Simulation summary

α-cristobalite SiO2(101) with a single-silanol density of 4.9 nm⁻², band of the Si-O stretch of OH bonded to Si (mixed with the bend of OH bonded to Si; motion of the slab's own bonds; the higher in wavenumber of 2 such; one mode per cell) at the reacting site before the step Zr-O-H* + Hf(NMe2)4 → Zr-O-Hf(NMe2)3* + HNMe2 (earlier: ZrCl4 binds at O-H and loses Cl as HCl, then H2O replaces the grafted group's Cl with OH, releasing HCl (three times)), A_cell = 1.6 nm² by r²SCAN+rVV10 → mean length of the stretching bonds 1.614 Å, Cartesian force constant between the bond's two atoms (along the bond) 28.0 eV/Å², share of the named motion in the band 29 %